Calculated properties

beta-cristobalite SiO₂ (space group I-42d, no. 122) was studied in DFT-LDA, where its calculated bandgap equals 5.8 eV. Experimentally, SiO2 (hexagonal, P3121) has a band gap of 8.9 eV (direct).
trigonal Al₃P₂As (space group P3m1, no. 156) was studied in GW (G0W0@PBE), where its calculated bandgap equals 1.9 eV.
delafossite CuAlO2 (space group R-3m) was studied in r2SCAN meta-GGA, where its calculated bandgap equals 2.2 eV.
tetragonal Sn₄Ag₂HfCa (space group P4/mmm, no. 123) (uniaxial ε_[110] = -1.5%, ε⊥ = 0) was studied in DFT (PBEsol), where its calculated bandgap equals 0.0 eV.